With HSE06, we obtain for a pair made of gallium on a lattice site and a monovacancy in germanium (at the measured lattice, charge 0, spin 1/2, about Cs symmetry, nucleus: Ge with 4 Ge at 2.45 to 2.48 Å, 5.91 Å from the atom with the most spin, mean of 2 alike) (remark: sensitive to the k-mesh; rough, as it's sensitive to the k-mesh; the isotropic part lacks core polarization) a principal ⁷³Ge hyperfine value (smallest in size) of -15.5 MHz, a principal ⁷³Ge hyperfine value (middle in size) of -16.0 MHz and a principal ⁷³Ge hyperfine value (largest in size) of -20.2 MHz.